Formula	Symmetry	Theory	Result
stannite Cu2ZnGeSe4	I-42m, #121	r2SCAN	ΔE_f -0.43 eV/atom
LiGd4O2N3	P3m1, #156	r2SCAN	maximum local magnetic moment 6.91 μB; μ_0M_s 2.21 T; ferromagnetic stabilization energy relative to the lowest competing magnetic order 0.0 meV per magnetic atom